Calculated properties

PET-OMat-S (machine-learned potential) gives rhombohedral As2In5P3 [R3m, rhombohedral] (biaxial ε_∥ = -1.2%, (0001) plane) an E(ε) − E(0) of 3.054 meV per atom and a mean in-plane stress (negative in compression) of -1.480 GPa.

DFT (PBE) gives a 2D slab of manganese iodide (remark: not the ground state) a minimum optical phonon frequency ω_min at the Γ point (imaginary modes negative) of 61.80 cm-1.

DFT (PBE) gives tetragonal Al2LaO6Y [I-42m, tetragonal] (biaxial ε_∥ = +1.5%, (001) plane) an out-of-plane strain normal to (001) of -1.070 %.

DFT (PBE) gives rhombohedral CdMnTe2 [R3m, rhombohedral] (antiferromagnetic order between adjacent (10-10) planes) a largest local magnetic moment (spin contribution) of 4.765 μB.